Simulation summary

Compound  Symmetry  Case  Functional  Elastic strain energy [meV atom⁻¹]  Average in-plane stress (σ<sub>xx</sub> + σ<sub>yy</sub>)/2 (tensile > 0) [GPa]
tetragonal Ba<sub>2</sub>TiSnO<sub>6</sub>  P4/mmm  +0.8% (001) biaxial strain  GGA-PBEsol  1.562  2.572
cubic ordered Ga<sub>0.75</sub>Al<sub>0.25</sub>N  P-43m  (001)-plane biaxial strain: +2%, cell clamped out of plane  r2SCAN+D3(BJ)  11.71  8.608